DFT results

We ran r2SCAN on rock-salt scandium monobismuthide and found that its bulk modulus is 64 GPa.
We ran r2SCAN+U on Na2CuTiO4 (space group C2/c) and found that its calculated band gap is 2.30 eV.
When La5GaTi4O17 (space group Pnnm) is calculated with r2SCAN with independent particles and HSE06's gap, at long wavelengths, the long-wave birefringence by independent particles is 0.031 and the long-wave refractive index by independent particles is 2.17.
We ran r2SCAN+rVV10 on matlockite-type neodymium oxide chloride and found that its density is 5.90 g/cm³ and its energy above competing phases is -205 meV/atom.